Computed values

| Crystal | System | Theory | Remark | Result |
|---|---|---|---|---|
| Ru(EtCp)2 adsorbed on Ru(10-15) precovered with 11.8 H per nm² | 1.69 nm² cell | rev-vdW-DF2 | an adsorbate's ring lies on the surface, and has nearly left its metal; an adsorbed state may be short-lived | net Bader charge on the adsorbate -0.39 e; work function change on adsorption -1.42 eV; highest harmonic wavenumber of the adsorbate 3143 cm-1 |
| IrH(PF3)3* on P-precovered Ir(111), 5.0 P nm⁻² | simulation cell of 1.61 nm² in the surface plane | rev-vdW-DF2 | - | net Bader charge on the adsorbate -0.11 e; work function change on adsorption 0.08 eV; highest harmonic wavenumber of the adsorbate 2055 cm-1 |
| bare m-HfO2(001) with adsorbed SiF4 | adsorbed without dissociation, 0.95/nm² | r2SCAN+rVV10 | the surface is metastable, as it has a lower form; at best metastable, as a reacted form is lower in r2SCAN+rVV10; a bond of the surface opens | net Bader charge on the adsorbate -0.01 e; vacuum level shift on adsorption 0.35 eV |
| AlH(CH3)2 adsorbed on Al/Ni-terminated NiAl(110) precovered with 22.4 Ni per nm² | 0.94 nm² cell | rev-vdW-DF2 | the surface itself rearranges; the program warned about an electronic state; the layer rearranges into a higher form than its reference, and a lower one may exist; an adsorbed state may be short-lived; it may split as it lands | net Bader charge on the adsorbate 0.51 e; work function change on adsorption -0.79 eV; highest harmonic wavenumber of the adsorbate 3014 cm-1 |
| PH3 adsorbed on GaN(10-10), with one OH on each top Ga and one H on each top N | coverage 1.01 per nm², intact | r2SCAN+rVV10 | - | net Bader charge on the adsorbate 0.02 e; vacuum level shift on adsorption -0.20 eV |
| NO adsorbed on Mo(110) with a precoverage of 1.8 CH2CHCHCH2 nm⁻² | simulation cell of 1.12 nm² in the surface plane | rev-vdW-DF2 | the layer rearranges into a lower form than its reference | net Bader charge on the adsorbate -1.44 e; work function change on adsorption 0.09 eV; highest harmonic wavenumber of the adsorbate 673 cm-1 |
| Si2Cl6 adsorbed on Si-terminated CoSi2(111) precovered with 0.7 iPr-dad per nm² | 1.49 nm² cell, iPr-dad: 1,4-diisopropyl-1,4-diazabutadiene | rev-vdW-DF2 | - | net Bader charge on the adsorbate -0.07 e; work function change on adsorption 0.12 eV; highest harmonic wavenumber of the adsorbate 591 cm-1 |
| tBuOH adsorbed on bare monoclinic ZrO2(-111) | adsorbed without dissociation, 0.75/nm² | r2SCAN+rVV10 | at best metastable, as a reacted form is lower in r2SCAN+rVV10 | net Bader charge on the adsorbate 0.00 e; vacuum level shift on adsorption -0.57 eV |
| Si3H8 adsorbed on Si-terminated tetragonal MoSi2(112) precovered with 1.8 C6H6 per nm² | simulation cell of 1.65 nm² in the surface plane | rev-vdW-DF2 | - | net Bader charge on the adsorbate -0.03 e; work function change on adsorption 0.01 eV; highest harmonic wavenumber of the adsorbate 2151 cm-1 |
| BF3 adsorbed on monolayer WS2 (freestanding) | adsorbed without dissociation, 0.72/nm² | r2SCAN+rVV10 | - | net Bader charge on the adsorbate -0.04 e; vacuum level shift on adsorption 0.07 eV |
| SiH2I adsorbed on Si-terminated IrSi(011) (axes b < a < c) precovered with 4.4 PF3 per nm² | simulation cell of 1.57 nm² in the surface plane | rev-vdW-DF2 | an adsorbed state may be short-lived | net Bader charge on the adsorbate -0.11 e; work function change on adsorption 0.07 eV; highest harmonic wavenumber of the adsorbate 2168 cm-1 |
| N2 adsorbed on Si(111), with one Cl on each top Si atom | coverage 0.87 per nm², intact | r2SCAN+rVV10 | - | net Bader charge on the adsorbate 0.00 e; vacuum level shift on adsorption 0.00 eV |
| SiH(NMe2)3 adsorbed on Si0.5Ge0.5(100), with OH on each dimer's Si and H on its Ge, on alternate sides of the row | adsorbed without dissociation, 0.82/nm² | r2SCAN+rVV10 | one random arrangement of the alloy | net Bader charge on the adsorbate 0.07 e; vacuum level shift on adsorption -0.41 eV |
| AlH(CH3) on Al/Ir-terminated IrAl(110) with 3.9 preadsorbed Al atoms/nm² | simulation cell of 1.02 nm² in the surface plane | rev-vdW-DF2 | an adsorbed state may be short-lived | net Bader charge on the adsorbate 0.48 e; work function change on adsorption 0.15 eV; highest harmonic wavenumber of the adsorbate 3004 cm-1 |
| Hf(CH3)Cp2 adsorbed on Si-terminated HfSi(210) (axes b < c < a) | - | rev-vdW-DF2 | - | net Bader charge on the adsorbate -0.09 e; work function change on adsorption (one adsorbate per 2.14 nm²) -0.60 eV; highest harmonic wavenumber of the adsorbate 3158 cm-1 |
| Hf/N-terminated HfN(100) with adsorbed Hf(HF)(NH)F | - | rev-vdW-DF2 | some starts fell apart, so it may be short-lived | net Bader charge on the adsorbate -0.58 e; work function change on adsorption (one adsorbate per 1.03 nm²) 0.36 eV; highest harmonic wavenumber of the adsorbate 3442 cm-1 |
| octafluorocyclobutane adsorbed on α-cristobalite SiO2(101) with 4.9 F per nm² | adsorbed without dissociation, 0.61/nm² | r2SCAN+rVV10 | - | net Bader charge on the adsorbate -0.01 e; vacuum level shift on adsorption -0.08 eV |
| Rh(hfac)(CO)2 adsorbed on Rh(211) precovered with 5.6 NH per nm² | 1.78 nm² cell, hfac: hexafluoroacetylacetonate | rev-vdW-DF2 | - | net Bader charge on the adsorbate -1.13 e; work function change on adsorption 0.89 eV; highest harmonic wavenumber of the adsorbate 3035 cm-1 |
| adsorbed CH3 on CoSi(100) (mixed Co/Si termination, N precoverage 6.8 nm⁻²) | simulation cell of 1.17 nm² in the surface plane | rev-vdW-DF2 | the surface itself rearranges; the layer rearranges into a higher form than its reference, and a lower one may exist; the layer has a lower arrangement that the search missed; may include a further rebuilding of the surface | net Bader charge on the adsorbate -0.62 e; work function change on adsorption -0.53 eV; highest harmonic wavenumber of the adsorbate 3041 cm-1 |
| dicobalt hexacarbonyl tert-butylacetylene adsorbed on bare hexagonal La2O3(0001) | coverage 0.83 per nm², intact | r2SCAN+rVV10 | - | net Bader charge on the adsorbate -0.34 e; vacuum level shift on adsorption 0.91 eV |
| CH2C(CH2)N on Al/Cu-terminated η2-CuAl(001) (axis setting b < c < a) | - | rev-vdW-DF2 | - | net Bader charge on the adsorbate -2.05 e; work function change on adsorption (one adsorbate per 1.23 nm²) 0.07 eV; highest harmonic wavenumber of the adsorbate 3045 cm-1 |
| AlH2 adsorbed on Al/Cu-terminated θ-CuAl2(101) | - | rev-vdW-DF2 | - | net Bader charge on the adsorbate 0.09 e; work function change on adsorption (one adsorbate per 1.41 nm²) 0.07 eV; highest harmonic wavenumber of the adsorbate 1846 cm-1 |
| Cl(ads) on NiSi2(111) (Si termination, Ni precoverage 15.6 nm⁻²) | simulation cell of 1.15 nm² in the surface plane | rev-vdW-DF2 | - | net Bader charge on the adsorbate -0.51 e; work function change on adsorption 0.20 eV; highest harmonic wavenumber of the adsorbate 202 cm-1 |
| CH3N(CH2)CH2CH2N(CH3)CH3 surface species on a Ni2Al3(10-11) slab with aluminum termination | - | rev-vdW-DF2 | - | net Bader charge on the adsorbate -1.02 e; work function change on adsorption (one adsorbate per 1.21 nm²) -1.21 eV; highest harmonic wavenumber of the adsorbate 3016 cm-1 |
| adsorbed SiH3CH3 on the Ni-terminated δ-phase Ni2Si(100) slab (lattice parameters b < a < c) with a preadsorbed CH3 coverage of 7.6 nm⁻² | simulation cell of 1.05 nm² in the surface plane | rev-vdW-DF2 | - | net Bader charge on the adsorbate 0.00 e; work function change on adsorption -0.01 eV; highest harmonic wavenumber of the adsorbate 3026 cm-1 |
| NH2 adsorbed on AlN(0001) with 3/4 ML F (three F per four top Al atoms) | adsorbed without dissociation, 1.00/nm² | r2SCAN+rVV10 | the slab has an unscreened polarization field; a bond of the surface opens | net Bader charge on the adsorbate 0.00 e; vacuum level shift on adsorption 0.33 eV; magnitude of the adsorbate's Hirshfeld spin moment 0.88 μB |
| SiMe3(NMe2) adsorbed on chlorinated α-Al2O3(0001), with 5.1 terminal Cl and 5.1 bridging OH per nm² | coverage 0.73 per nm², intact | r2SCAN+rVV10 | - | net Bader charge on the adsorbate 0.01 e; vacuum level shift on adsorption -0.08 eV |
| SiH2CH3 adsorbed on Si-terminated NbSi2(10-12) precovered with 6.5 Br per nm² | simulation cell of 1.53 nm² in the surface plane | rev-vdW-DF2 | the surface itself rearranges | net Bader charge on the adsorbate -0.20 e; work function change on adsorption -0.03 eV; highest harmonic wavenumber of the adsorbate 3061 cm-1 |
| Si/Ti-terminated Ti5Si3(0001) with adsorbed NH2 | - | rev-vdW-DF2 | the program warned about an electronic state | net Bader charge on the adsorbate -0.68 e; work function change on adsorption (one adsorbate per 1.44 nm²) -0.27 eV; highest harmonic wavenumber of the adsorbate 3227 cm-1 |
| Al/Ru-terminated RuAl(110) with adsorbed Al(CH3)2 | - | rev-vdW-DF2 | some starts fell apart, so it may be short-lived | net Bader charge on the adsorbate 0.72 e; work function change on adsorption (one adsorbate per 1.01 nm²) -0.34 eV; highest harmonic wavenumber of the adsorbate 3029 cm-1 |
| adsorbed SiHI2 on NiSi(111) (mixed Ni/Si termination, I precoverage 5.2 nm⁻²) | simulation cell of 1.16 nm² in the surface plane | rev-vdW-DF2 | the layer rearranges into a higher form than its reference, and a lower one may exist; an adsorbed state may be short-lived | net Bader charge on the adsorbate -0.03 e; work function change on adsorption -0.16 eV; highest harmonic wavenumber of the adsorbate 2079 cm-1 |
| WOCl4 adsorbed on Si-terminated tetragonal WSi2(112) precovered with 3.2 N(CH3)2 per nm² | simulation cell of 1.24 nm² in the surface plane | rev-vdW-DF2 | - | net Bader charge on the adsorbate -1.62 e; work function change on adsorption 1.03 eV; highest harmonic wavenumber of the adsorbate 698 cm-1 |